Simulation summary

PBEsol predicts that monoclinic Ir3Sn4 [C2/m] has a min. Sn–1NN distance of 2.630 Å and a first-shell Sn bond distance (max.) of 3.048 Å. HSE06 gives monoclinic Cu4ZnCdSn2S8 [C2] a min. Sn–1NN distance of 2.406 Å and a first-shell Sn bond distance (max.) of 2.435 Å.